hexagonal gallium mononitride, pair made of a substitutional Li impurity at the Ga site and a substitutional Si impurity at the Ga site (Li_Ga–Si_Ga) by r²SCAN => energy of the lowest-lying structure found with net charge -1 and pair distance 4.5 Å, referenced to the closest pair 0.38 eV
monoclinic zirconium oxide, pair made of a substitutional C impurity at the O site and a substitutional Ga impurity at the Zr site (C_O–Ga_Zr) by r²SCAN => energy of the lowest-lying structure found with net charge -3 and pair distance 4.63 Å, referenced to the closest pair 0.40 eV, energy of the lowest-lying structure found with net charge -3 and pair distance 4.94 Å, referenced to the closest pair 0.44 eV
wurtzite aluminium nitride in P6_3mc, pair made of a substitutional Ga impurity at the Al site and a substitutional Ga impurity at the Al site (Ga_Al–Ga_Al) by r²SCAN => energy of the lowest-lying structure found with net charge 0 and pair distance 4.37 Å, referenced to the closest pair -0.01 eV
baddeleyite-type hafnium dioxide, pair made of a substitutional Al impurity at the Hf site and a substitutional F impurity at the O site (Al_Hf–F_O) by r²SCAN => energy of the lowest-lying structure found with net charge 0 and pair distance 3.57 Å, referenced to the closest pair 0.49 eV, energy of the lowest-lying structure found with net charge 0 and pair distance 3.73 Å, referenced to the closest pair 0.50 eV, energy of the lowest-lying structure found with net charge 0 and pair distance 3.92 Å, referenced to the closest pair 0.46 eV, energy of the lowest-lying structure found with net charge 0 and pair distance 4.28 Å, referenced to the closest pair 0.42 eV, energy of the lowest-lying structure found with net charge 0 and pair distance 4.52 Å, referenced to the closest pair 0.46 eV, energy of the lowest-lying structure found with net charge 0 and pair distance 4.77 Å, referenced to the closest pair 0.47 eV
3C-carborundum in F-43m, carbon divacancy (V_C–V_C) by r²SCAN => energy of the lowest-lying structure found with net charge 0 and pair distance 4.36 Å, referenced to the closest pair 1.76 eV